First-principles data

Q: What does PBEsol give for ZnHg₂BeSeTe₃ (Pm) (remark: doubtful: the gap is so narrow that the bands may be inverted)?
A: The CBM effective mass is 0.04 m₀.